We ran PET-MAD-S 1.6+D3(BJ) (machine-learned potential) on CdZn3S3Se (#156) and found that its mean atomic volume is 21 Å^3/atom.
When PbGe3 (P-4m2) is calculated with PBEsol, the frequency of the lowest Γ-point optical mode (negative values denote imaginary frequencies) is 40.47 1/cm.
We ran revPBE on Hf4NbN5 (#139) ((100) plane strained biaxially by +1.2%) (remark: doubtful) and found that its N(E) within ~0.2 eV of E_F is 0.335 states/eV per atom.
When CaIn (#221) ([111] axis strained uniaxially by -1%) is calculated with LAK, the N(E) within ~0.2 eV of E_F is 0.427 states/eV per atom and the average Fermi velocity is 9.776 10⁵ m/s.